{"compound": "the gas-phase dissociative ionization e⁻ + Ag(Me-amd) → Ag⁺ + Me-amd + 2 e⁻", "system": "Me-amd: N,N'-dimethylacetamidinato", "method": "B2GP-PLYP-D3(BJ)//ωB97X-D3(BJ)", "remark": "not checked against measurements", "thermodynamic threshold energy at 0 K [eV]": 9.58}
{"compound": "compacted amorphous SiO2", "system": "one CO molecule, most stable site in a single supercell, center 2.85 Å from the nearest unperturbed host atom, shortest guest–host distance d(C–O) = 2.77 Å", "method": "r2SCAN on r2SCAN+rVV10 geometries", "remark": "not checked against measurements; the glass is a bond-switching model", "solution energy (relative to the free gas, negative if bound) [eV]": 0.07}